{"compound": "V2Te3", "space_group": "R-3c, No. 167", "system": "neutral Va_V center, 30-atom simulation cell, Te-rich chemical potentials", "method": "SCAN+rVV10", "remark": "doubtful: it includes the strain energy of another functional's geometry", "formation energy [eV]": 0.90}
{"compound": "Ta2NbMo3", "space_group": "P4/mmm, No. 123", "method": "DFT-LDA", "density of states within about 0.4 eV of the Fermi level [states/eV per atom]": 0.739}